Simulation summary

1. cubic CaSiO3 perovskite [No. 221]: DFT (LDA) electron effective mass 0.42 m_e
2. LuPdAl [No. 62], +1.5% uniaxial deformation along [001]: hybrid DFT (HSE06) calculated band gap 0.0 eV
3. PbZn7O8 [No. 156]: LAK (remark: doubtful: it includes the strain energy of another functional's geometry) formation energy -1.7 eV/atom
4. C3H3BrN2S3 [No. 11]: r²SCAN+rVV10 formation energy 0.1 eV/atom